Calculated properties

Formula  Case  Method  Remark  Result
transition state in the aqueous cleavage of the Si-O bond of Si(CH3)3-OSi(OH)3 (a cluster model of a silylated oxide or low-k film) by acid hydrolysis with H3O⁺  3 further explicit waters, etchant at 1 mol/L, direct path with no adduct; at this point: Si-O forms, Si-O breaks and H transfer  ωB97M-V/SMD//B3LYP-D4  -  Wiberg index of the scissile Si–O bond to the leaving group 0.43; IAO charge on the central Si atom 1.51 e; partial charge on the leaving oxygen from intrinsic atomic orbital analysis -0.85 e; Wiberg bond index (WBI) for the incipient Si–O bond 0.18
aluminum and tungsten co-doped ZrO2, monoclinic P21/c polymorph, 6.25% and 3.12% of cation sites respectively  relaxed lattice parameters and positions (zero stress), one Zr29Al2WO64 SQS, no configurational averaging  DFT-LDA  not checked against measurements  min(apc, bpc, cpc) 5.060 Å; intermediate axis length of the pseudocubic unit cell 5.130 Å; longest pseudocubic lattice parameter 5.248 Å
beta-ZrF4 (100)  reaction Zr(tfac)* + 3 F* → Zr vacancy + ZrF3(tfac)(g) (tfac = trifluoroacetylacetonate) at a top Zr atom (originally bonded to 6 F), in-plane supercell area: 1.54 nm2  ωB97M-V//r2SCAN+rVV10  not checked against measurements  E_des(etch product) 4.24 eV
T-phase (P42/nmc) Hf0.5Zr0.5O2 (100) film with 12 layers of metal ions and vacuum on both sides  pristine surface, alternating planes of hafnium and zirconium, indexed using lattice parameters 3.6, 3.6 and 5.2 Å  PBEsol on r2SCAN+rVV10 geometries  not checked against measurements  total energy of the corresponding bulk phase relative to the bulk m-phase (P21/c) 106.7 meV per cation
methyl-terminated amorphous SiO2 with residual OH (2.8 Si-CH3 and 1.4 OH per nm²), a model of SiOCH  bis(ethylbenzene)molybdenum adsorbed, 1.45 nm² periodic slab model  transition-state theory on r2SCAN+rVV10  not checked against measurements; one patch of a glass that a learned potential made; the slab may have a lower form  Ea(molecular desorption, 250 °C) in the Arrhenius rate law 0.77 eV; lg(A/s⁻¹) for desorption of the undissociated molecule, T = 250 °C 18.3; 150 °C rate constant for desorption as the intact molecule, as log10(k/s⁻¹) 9.1; 250 °C rate constant for desorption as the intact molecule, as log10(k/s⁻¹) 10.9; 350 °C rate constant for desorption as the intact molecule, as log10(k/s⁻¹) 12.1; 450 °C rate constant for desorption as the intact molecule, as log10(k/s⁻¹) 12.9
CdHfO3 perovskite  fully optimized at 0 GPa, space group R3c, pseudocubic axes chosen so that a ≤ b ≤ c  PBEsol on r2SCAN+rVV10 geometries  not checked against measurements  mean Z*aa(O) -2.71 e; mean Born effective charge Z*bb of O -2.71 e; mean cc component of the Born effective charge tensor of O -2.71 e
Al self-diffusion along the Σ5 (001) twist grain boundary in fcc Al  -  RPBE  the same calculation in r2SCAN missed its lab check  energy of formation of an Al vacancy 0.44 eV; energy of formation of an Al self-interstitial 0.94 eV
surface-fluorinated wurtzite ZnO(10-10), θ(F) = 11.9 nm⁻²  reaction Zn(HCOO)* + F* + HCOOH(g) → Zn(HCOO)2* + HF(g) at a top Zn atom (originally bonded to 4 F and 1 O), in-plane supercell area: 1.34 nm2  RPBE//r2SCAN+rVV10  not checked against measurements; the surface is metastable, as it has a lower form  energy of reaction for ligand uptake -0.07 eV
Ni at a Si site of the [001] Σ5 (310) symmetric tilt grain boundary in C1 (CaF2-type) NiSi2  antisite on the Si sublattice, 1.0 Å from the boundary plane, areal density 1/0.92 nm⁻²  r2SCAN meta-GGA  not checked against measurements  impurity segregation energy with respect to a substitutional lattice site in bulk NiSi2 (negative if bound) 0.61 eV
InGaZnO4 with an amorphous structure  Zn atom (bonded to 4 O at 1.90 to 2.01 Å), quenched, defect-free, sample ID 8  LAK on r2SCAN geometries  such values missed their lab check; a learned potential made the glass  zinc-67 quadrupolar coupling C_Q -13.0 MHz
anatase TiO2 (112) (bulk I41/amd, free-standing slab, 8 cation layers)  zero adsorbate coverage  r2SCAN+rVV10  not checked against measurements  average net cation charge from Bader analysis in cation layer 1 from the surface, mean of both surfaces 2.25 e; average net cation charge from Bader analysis in cation layer 2 from the surface, mean of both surfaces 2.36 e; average net cation charge from Bader analysis in cation layer 3 from the surface, mean of both surfaces 2.36 e; average net cation charge from Bader analysis in cation layer 4 from the surface, mean of both surfaces 2.36 e
Ga1 N1  phosphorus replacing nitrogen, charge-state-specific ground-state geometry  r2SCAN meta-GGA  one charge would lose its carrier to a band; not checked against measurements  trap level Et − Ev (+/0) -0.01 eV; pressure coefficient of the energy separation from the VBM up to the (+1/0) level -1 meV/GPa; d(EC − ET)/dp, +1/0 level 36 meV/GPa